Calculated properties

At the rev-vdW-DF2 level, the (100) surface of NbV6Mo2 (space group C2/m) (9.1 Å film) shows an E_vac − E_F of 4.18 eV.
According to HSE, the (001) surface of PuB12 (space group Fm-3m) (3.7 Å film) has an E_vac − E_F of 5.96 eV.